Computed values

Compound; Theory; Remark; Result
F-43m BeSe(100) on Pnma P2O5(100); r2SCAN+rVV10; -; "work of separation (WoS) 0.31 J/m2; shortest distance across the interface 1.69 Å; potential step due to the interface dipole 1.64 eV"
anti-Ruddlesden-Popper Ca4P2O(001) deposited on orthorhombic beryllium silicon nitride (100); r2SCAN+rVV10 with HSE06 band edges; -; "VBO (film relative to the substrate) 1.55 eV; CBO (film relative to the substrate) -2.92 eV"
tetragonal actinium oxybromide (001) deposited on tetragonal iron trigallide (001); r2SCAN+rVV10 with HSE06 band edges; -; "VBO (film relative to the substrate) -2.80 eV; CBO (film relative to the substrate) 1.47 eV"
amorphous Zr0.6Al0.4O1.8 on InSb; r2SCAN with hybrid band edges; "a learned potential made the glass; this method failed its lab check"; "electron injection barrier 2.951 eV; hole injection barrier 3.113 eV"
I4/mmm SrO2(001) on Ia-3 In2O3(100); r2SCAN+rVV10; -; shortest distance across the interface 2.12 Å
rhodium silicide/silicon(001) stack, with As segregation; r2SCAN with HSE06 band edges; this method failed its lab check; "n-type Schottky barrier height 0.48 eV; p-type Schottky barrier height 0.64 eV"
chalcopyrite silver gallium telluride (110) deposited on rhombohedral copper aluminum oxide (01-12); r2SCAN+rVV10 with HSE06 band edges; -; "VBO (film relative to the substrate) 1.32 eV; CBO (film relative to the substrate) -1.12 eV"
gadolinium disilicide/β-Ga2O3(100) stack; r2SCAN with HSE06 band edges; "this method failed its lab check; 4f levels left out"; "n-type Schottky barrier height 0.12 eV; p-type Schottky barrier height 4.06 eV"